Computed values

formula  space group  system  functional  remark  result
non-crystalline SnO2  -  one N2 molecule, deepest energy well in a single cell, centered 1.88 Å from the closest atom of the undisturbed matrix, with a closest contact of 2.39 Å between N and O  r2SCAN on r2SCAN+rVV10 geometries  not checked against measurements; a learned potential made the glass; for the intact gas, which may also react with the glass  ΔE_sol (free gas → dissolved state, negative if exothermic) 2.57 eV
W2C  #162  N at a vacancy trap on the C sublattice, lowest-energy C site, N coordinated by 6 W, vacancy formation energy included, N referenced to N2 gas and C to the pure element  r2SCAN+rVV10 on rescaled r2SCAN geometries  not checked against measurements  dissolution energy neglecting zero-point vibrations -0.24 eV; solution energy including r2SCAN zero-point energy -0.22 eV
TiSi2  #63  niobium substitutional on titanium (Nb_Ti), rich limits from the elemental reference phases or the onset of spontaneous vacancy formation, neglecting secondary compound phases  PBEsol on r2SCAN geometries  not checked against measurements  solution energy of Nb under Ti-rich conditions, relative to bulk Nb 0.43 eV; solution energy of Nb under Si-rich conditions, relative to bulk Nb -1.58 eV
ScAl  Pm-3m  Ta on Al's site, rich limits set by the pure elements or spontaneous vacancies, ignoring other compounds  optB86b-vdW on r2SCAN geometries  not checked against measurements  solution energy of Ta under Sc-rich conditions, relative to bulk Ta -0.31 eV; solution energy of Ta under Al-rich conditions, relative to bulk Ta 0.64 eV
P atom inserted into amorphous Ti42Si8N50  -  inserted into the largest voids, then relaxed, average over sites  r²SCAN  not checked against measurements; a learned potential made the glass; the glass settled further at some sites  solution energy relative to bulk P -0.35 eV
Nb2N  #162  manganese substitutional on niobium (Mn_Nb)  PBEsol on r2SCAN geometries  not checked against measurements  heat of solution of manganese (references: bulk Mn and bulk Nb) 1.80 eV
TiAl3  #139  scandium substitutional on titanium (Sc_Ti), rich limits from the elemental reference phases or the onset of spontaneous vacancy formation, neglecting secondary compound phases  optB86b-vdW on r2SCAN geometries  not checked against measurements  solution energy of Sc under Ti-rich conditions, relative to bulk Sc 0.23 eV; solution energy of Sc under Al-rich conditions, relative to bulk Sc -1.38 eV
RuTi  #221  antimony substitutional on titanium (Sb_Ti)  PBEsol on r2SCAN geometries  not checked against measurements  heat of solution of antimony (references: bulk Sb and bulk Ti) 1.04 eV
Ta5N6  #193  rhenium interstitial (Re_i)  PBEsol on r2SCAN geometries  not checked against measurements  solution energy of Re relative to bulk Re 4.18 eV
Ti5Si3  #193  hafnium substitutional on titanium (Hf_Ti), most favorable crystallographically distinct site, rich conditions limited only by the pure elements or spontaneous vacancies, no other intermetallics or compounds included  PBEsol on r2SCAN geometries  not checked against measurements  solution energy of Hf under Ti-rich conditions, relative to bulk Hf -0.07 eV; solution energy of Hf under Si-rich conditions, relative to bulk Hf -1.42 eV
B atom inserted into amorphous Hf41Si11N48  -  inserted into the largest voids, then relaxed, average over sites  PBEsol on r2SCAN geometries  not checked against measurements; a learned potential made the glass  solution energy relative to bulk B 0.51 eV
TiC  #225  rhodium substitutional on titanium (Rh_Ti), rich limits from the elemental reference phases or the onset of spontaneous vacancy formation, neglecting secondary compound phases  r²SCAN  not checked against measurements  solution energy of Rh under Ti-rich conditions, relative to bulk Rh 2.57 eV; solution energy of Rh under C-rich conditions, relative to bulk Rh 1.77 eV
Y atom inserted into amorphous AlN  -  +1 charge state, Fermi level at the middle of the gap, averaged over supercells using the most stable site in each  r2SCAN+rVV10 on r2SCAN geometries  not checked against measurements; a learned potential made the glass  solution energy relative to bulk Y -0.66 eV; E_sol vs. isolated Y atom -5.00 eV
TiAlN2  #141  iridium interstitial (Ir_i), ordered alloy  r²SCAN  not checked against measurements  solution energy of Ir relative to bulk Ir 9.40 eV
AuAl2  #225  yttrium substitutional on aluminum (Y_Al)  RPBE on r2SCAN geometries  not checked against measurements; may not be converged with the cell's size  heat of solution of yttrium (references: bulk Y and bulk Al) 0.42 eV
RuAl  #221  lanthanum substitutional on aluminum (La_Al), rich limits from the elemental reference phases or the onset of spontaneous vacancy formation, neglecting secondary compound phases  RPBE on r2SCAN geometries  not checked against measurements  solution energy of La under Ru-rich conditions, relative to bulk La 1.61 eV; solution energy of La under Al-rich conditions, relative to bulk La 2.88 eV